DFT results

With DFT (PBEsol), we obtain for the (10-10) surface plane of hexagonal CuLaMg (space group P-62m) (19.8 Å film) a workfunction of 2.9 eV.

With r2SCAN meta-GGA, we obtain for the (110) surface plane of half-Heusler PbAuHo (4.8 Å film) a workfunction of 3.7 eV.